First-principles data

Calculations on Na3BiPu2S6 in C2/m with DFT-r2SCAN yield a formation energy of -1.6 eV per atom.
Calculations on BaMg2Pt3 in P6/mmm with DFT-r2SCAN yield a formation energy of -0.8 eV per atom.
Calculations on monoclinic YLa₅Se₆ in C2/m with r2SCAN+rVV10 yield a formation energy of -2.2 eV per atom.
Calculations on K4Ag3O6 in C2/m with DFT-r2SCAN yield a formation energy of -0.9 eV per atom.
Calculations on K2VBr5 in C2 with r2SCAN+U+rVV10 yield a formation energy of -1.5 eV per atom.
Calculations on Dy2HfS5 in Pnma with DFT-r2SCAN yield a formation energy of -2.2 eV per atom.
Calculations on orthorhombic Ni₅La₂Si₄ in Fmmm with DFT-r2SCAN yield a formation energy of -0.7 eV per atom.
Calculations on rhombohedral Sn₃MnLi₂O₈ in R-3m with r2SCAN+U yield a formation energy of -2.0 eV per atom.
Calculations on orthorhombic Al₃CuY in Pnma with DFT-r2SCAN yield a formation energy of -0.5 eV per atom.
Calculations on Y2RuRh in Fm-3m with DFT-r2SCAN yield a formation energy of -0.6 eV per atom.
With DFT-r2SCAN, we obtain for tetragonal InAgMg₁₄ in P4/mmm a formation energy of 0.0 eV per atom.
With r2SCAN+rVV10, we obtain for orthorhombic PaYLiSe₄ in Imma a formation energy of -1.8 eV per atom.
With r2SCAN+U, we obtain for orthorhombic Rb₂CuC₂O₆ in Fdd2 a formation energy of -1.7 eV per atom.
With DFT-r2SCAN, we obtain for monoclinic WYO₄Cl in C2/m a formation energy of -2.8 eV per atom.
Calculations on orthorhombic CrZn₂MgN₄ in Pmn2₁ with DFT-r2SCAN yield a formation energy of -0.5 eV per atom.
With r2SCAN+rVV10, we obtain for monoclinic UTlCsTe₃ in P2₁/m a formation energy of -0.9 eV per atom.
Calculations on monoclinic C₁₃H₁₄Cl₂N₄OZn in P2/c with r2SCAN+rVV10 yield a formation energy of -0.2 eV per atom.
With r2SCAN+rVV10, we obtain for CaIr4Bi12 in Im-3 a formation energy of -0.1 eV per atom.
With r2SCAN+rVV10, we obtain for monoclinic C₅H₈AgBrN₂ in C2/m a formation energy of -0.1 eV per atom.
Calculations on trigonal IrGaBaO₆ in P312 with DFT-r2SCAN yield a formation energy of -1.6 eV per atom.
With r2SCAN+U, we obtain for LaV(PO4)2 in C2/m a formation energy of -2.9 eV per atom.
With DFT-r2SCAN, we obtain for cubic SnAu₄Sb in F-43m a formation energy of 0.1 eV per atom.
Calculations on Ba3SiN3 in Cmce with r2SCAN+rVV10 yield a formation energy of -1.0 eV per atom.
Calculations on Pt5Cu2Sn in Pbam with DFT-r2SCAN yield a formation energy of -0.3 eV per atom.
Calculations on orthorhombic Ga₈Mg₃Ca₃ in Immm with DFT-r2SCAN yield a formation energy of -0.4 eV per atom.
With r2SCAN+rVV10, we obtain for orthorhombic BiNa₂Rb in Pmmn a formation energy of -0.5 eV per atom.
Calculations on SrCo6S8 in R-3 with DFT-r2SCAN yield a formation energy of -0.6 eV per atom.
Calculations on orthorhombic Zn₇Au₃Rh in Cmcm with DFT-r2SCAN yield a formation energy of -0.2 eV per atom.
With r2SCAN+rVV10, we obtain for monoclinic SnHg₃Te₂Cl₆ in C2/m a formation energy of -0.8 eV per atom.
Calculations on orthorhombic CuEuCeTeSe₂ in Cmcm with r2SCAN+rVV10 yield a formation energy of -1.6 eV per atom.
With r2SCAN+rVV10, we obtain for monoclinic Ac₂NdRb₃S₆ in C2/m a formation energy of -2.2 eV per atom.
With r2SCAN+U, we obtain for Ac4NiGa3O12 in I4/mmm a formation energy of -2.9 eV per atom.